DFT results

| Compound | System | Functional | Remark | Outward E_kin of SF2 after escape (estimate for 2.554 eV recoil) [eV] |
|---|---|---|---|---|
| monolayer MoS2 with 1.4 F per nm² added | recoil ejection of SF2 from the surface, COM kick to SF2 along the outward normal, 3 S-Mo bonds to slab, group's S at depth 1.35 Å from topmost atom, A_cell = 1.40 nm², T = 0 K | r2SCAN molecular dynamics | not checked against measurements; may be off, as the trajectory didn't conserve energy well | 0.17 |